Computed values

compound & case & theory & total spin population on the Al atoms [electrons] & total spin population on the Be atoms [electrons] & total spin population on the N atoms [electrons] \\
\hline
aluminium nitride & Be_{Al}, charge state 0, total spin 1/2, approximate point group C3v & DD-PBE0 on HSE06 geometries & 0.01 & 0.01 & 0.99 \\